Simulation summary

rev-vdW-DF2//r²SCAN+rVV10 gives the reaction Pb(PMe3)* + PMe3(g) → Pb(PMe3)2* at a top Pb atom (originally bonded to 7 F) on (111) crystal plane of beta-phase PbF$_2$, as a surface (1.35 nm² cell) (remark: not checked against measurements; a state may be metastable; crowded by its periodic images) an energy change on ligand uptake of 0.90 eV.